First-principles data

m-HfO₂, Y replacing Hf adjacent to F replacing O, charge -1, spin 1/2, on the O site with 3 Hf at a mean 2.08 Å, about C1 symmetry, nucleus: Y with 6 O at 2.15 to 2.33 Å and 1 F at 2.24 Å, part of the defect, 4.22 Å from the atom with the most spin by PBEsol on HSE06 geometries (remark: hardly checked against measurements for such a metal; the isotropic part lacks core polarization) → isotropic ⁸⁹Y hyperfine coupling a 0.07 MHz, axial ⁸⁹Y hyperfine coupling b (A∥ = a + 2b) 0.03 MHz
C-type Y₂O₃, N replacing O adjacent to Ge replacing Y, charge +1, spin 1/2, on the Y site with 6 O at a mean 2.28 Å, about C1 symmetry, nucleus: Y with 5 O at 2.18 to 2.34 Å and 1 N at 2.61 Å, 2.61 Å from the atom with the most spin by r2SCAN on HSE06 geometries (remark: the isotropic part lacks core polarization) → isotropic ⁸⁹Y hyperfine coupling a -2.47 MHz, axial ⁸⁹Y hyperfine coupling b (A∥ = a + 2b) -2.68 MHz
AlN, Y replacing Al adjacent to O replacing N, charge 0, spin 1/2, about C1 symmetry, nucleus: Y with 4 N at 2.14 to 2.92 Å and 1 O at 2.22 Å, part of the defect, 2.99 Å from the atom with the most spin by DD-PBE0 on HSE06 geometries (remark: this charge is never the stable one; the isotropic part lacks core polarization) → isotropic ⁸⁹Y hyperfine coupling a -75.1 MHz, axial ⁸⁹Y hyperfine coupling b (A∥ = a + 2b) -11.7 MHz
alpha-Al₂O₃, Y replacing Al adjacent to Si replacing Al, charge 0, spin 1/2, about C3 symmetry, nucleus: Y with 6 O at 2.14 to 2.17 Å, part of the defect, 2.78 Å from the atom with the most spin by DD-PBE0 on HSE06 geometries (remark: this charge is never the stable one; the isotropic part lacks core polarization) → isotropic ⁸⁹Y hyperfine coupling a -2.73 MHz, axial ⁸⁹Y hyperfine coupling b (A∥ = a + 2b) -1.36 MHz
ordered Hf₀.₅Zr₀.₅O₂ [Pc, No. 7], Y replacing Hf adjacent to C replacing O, polar orthorhombic phase, Hf and Zr in alternate (001) planes, charge 0, spin 1/2, on the O site with 2 Hf and 2 Zr at a mean 2.19 Å, about C1 symmetry, nucleus: Y with 7 O at 2.16 to 3.02 Å and 1 C at 2.61 Å, part of the defect, 2.61 Å from the atom with the most spin by HSE06 hybrid DFT (remark: this charge is never the stable one; the isotropic part lacks core polarization) → isotropic ⁸⁹Y hyperfine coupling a -10.7 MHz, axial ⁸⁹Y hyperfine coupling b (A∥ = a + 2b) -2.82 MHz
hexagonal La2O3 [P-3m1], Ge on La's site next to Y on La's site, charge 0, spin 1/2, about Cs symmetry, nucleus: Y with 7 O at 2.24 to 2.55 Å, part of the defect, 3.41 Å from the atom with the most spin by PBEsol on HSE06 geometries (remark: this charge is never the stable one; the isotropic part lacks core polarization) → isotropic ⁸⁹Y hyperfine coupling a -3.11 MHz, axial ⁸⁹Y hyperfine coupling b (A∥ = a + 2b) -0.10 MHz